[vdW-DF-cx] ZnPt2RhO6 (Cmmm), Pd at the Pt position, substituted fraction x = 1/6 (remark: doubtful: the k-mesh, or the interpolation on it, may be too coarse): total magnetic moment per cell = 0.885 μ_B, largest on-site spin moment = 0.263 μ_B